RuNi2Cu (P-6m2), -0.5% biaxial strain in the (11-20) plane / HSE06 / density of states within about 0.2 eV of the Fermi energy 0.624 states/eV per atom / average band velocity magnitude at E_F 5.247 10⁵ m/s / strain energy E_s 0.613 meV/atom / direction-averaged in-plane stress σ_ip (positive for tension) -1.765 GPa
NaHgSbSe₄ (I4̄) / MACE-MPA-0 (machine-learned potential) (remark: doubtful: it relaxed to a cell whose proportions differ from the given one's by over 8%) / wavenumber of the lowest-lying optical phonon at the Brillouin zone centre (negative if imaginary) 26.38 cm-1
La₆BiO₁₂ (R3̄) / HSE06 / cell volume per atom 16.4 A^3/atom
Ga7AlN8 (P3m1) / GFN1-xTB (tight binding) / cell volume per atom 12.9 A^3/atom
In3PSb2 (P3m1) / LDA / wavenumber of the lowest-lying optical phonon at the Brillouin zone centre (negative if imaginary) 31.14 cm-1
PbSi₃Ge₄ (R3m), biaxial ε_∥ = -1.5%, (0001) plane / r2SCAN / out-of-plane strain normal to (0001) 0.908 %
calcium metavanadate (C2/m), -1% strain applied along the [001] axis / LAK / computed direct band gap 3.373 eV
Fe2GaB2 (Cmmm) / r2SCAN+SOC / magnetic moment per atom 0.61 μB per atom
CaAg₂ (Imma) / HISS / density of states within about 0.2 eV of the Fermi energy 0.321 states/eV per atom
Ti₃MnFe₂ (P4/mmm), P = 8 GPa / HSE06 / density of states within about 0.2 eV of the Fermi energy 0.229 states/eV per atom / spin polarization ratio near the Fermi energy -41.58 % / largest local magnetic moment (spin contribution) 1.272 μ_B
ordered Cd₀.₅Hg₀.₅S (I4̄2d) / r2SCAN / cell volume per atom 25.7 A^3/atom
Rb₃Al₂GaBi₃H₃ (R3), +1% strain applied along the [11̄00] axis / PBEsol / computed direct band gap 0.254 eV
orthorhombic germanium monoselenide, (001)-plane biaxial strain: -1.5%, cell clamped out of plane / r2SCAN+rVV10 / strain energy E_s 2.864 meV/atom / direction-averaged in-plane stress σ_ip (positive for tension) -1.345 GPa
AlB2N3 (Imm2), at 8 GPa / r2SCAN / wavenumber of the lowest-lying optical phonon at the Brillouin zone centre (negative if imaginary) 367.3 cm-1 / average κ_L at 300 K 178.1 W/m·K / lattice thermal conductivity (κ_xx + κ_yy + κ_zz)/3 at 300 K with one isotope per element 190.3 W/m·K
SiGe (P-6m2), -0.5% biaxial strain in the (0001) plane / MACE-MPA-0 (machine-learned potential) / strain energy E_s 0.630 meV/atom / direction-averaged in-plane stress σ_ip (positive for tension) -0.932 GPa
sodium auride (Fm3̄m) / r2SCAN / computed bandgap energy 1.31 eV